DFT results

r2SCAN+rVV10 predicts that the etch step (*O)2Si(OH)2 + H2O(g) + NH3(g) → (*O)Si(OH)3 + *OH + NH3(g) (H2O breaking the Si-O back bond, with NH3 as the proton's relay; once the site has reacted with 1 H2O) on α-cristobalite SiO<sub>2</sub>(101) at a single-silanol coverage of 4.9 groups/nm² (1.63 nm² supercell) has a change in outward dipole moment per cell after the reaction step and removal of any gaseous product, relative to the surface before the step of 0.47 e Å.

r2SCAN+rVV10 predicts that the etch step (*Si)2Si(OH)2 + H2O(g) → (*Si)Si(OH)3 + *SiH (H2O breaking the Si-Si back bond; once the site has reacted with 1 H2O) on Si0.5Ge0.5(100)-(2×1), with one H on each dimer atom (at the Si that starts bonded to O at 1.64, O at 1.65, Si at 2.36 and Si at 2.36 Å, whose 2.36 Å bond breaks, 1.22 nm² cell) (remark: one random arrangement of the alloy) has a change in the slab's outward dipole per simulation cell on going from the unreacted surface to the saddle point of -0.06 e Å, a Hirshfeld charge on the reacting O atom at the transition state of -0.12 e, a Hirshfeld charge on the reacting H atom at the transition state of 0.14 e and a change in the slab's outward dipole per simulation cell from the unreacted surface to the products before desorption of -0.10 e Å.

r2SCAN+rVV10 gives the etch step (*Si)2SiCl2 + HF(g) → (*Si)SiCl2F + *SiH (HF breaking the Si-Si back bond; once the site has reacted with 1 Cl2) on Si(100)-(2×1), with one Cl on each dimer atom (1.18 nm² cell) (remark: includes the strain of a crowded layer) a change in the slab's outward dipole per simulation cell on going from the unreacted surface to the saddle point of 0.07 e Å, a Hirshfeld charge on the reacting F atom at the transition state of -0.07 e, a Hirshfeld charge on the reacting H atom at the transition state of 0.10 e and a change in the slab's outward dipole per simulation cell from the unreacted surface to the products before desorption of 0.00 e Å.

r2SCAN+rVV10 gives the etch step (*N)3SiF + H2O(g) → (*N)2SiF(OH) + *NH (H2O breaking the Si-N back bond) on amorphous Si3N4 with 4.3 F and 4.3 NH per nm² (at the Si that starts bonded to F at 1.58, N at 1.73, N at 1.77 and N at 1.80 Å, whose 1.80 Å bond breaks, 1.16 nm² cell) (remark: its edge-sharing tetrahedra may be unusually reactive; one patch of a glass that a learned potential made; one site of one small amorphous model; the surface is metastable, as it has a lower form) a change in the slab's outward dipole per simulation cell from the unreacted surface to the products before desorption of 0.26 e Å.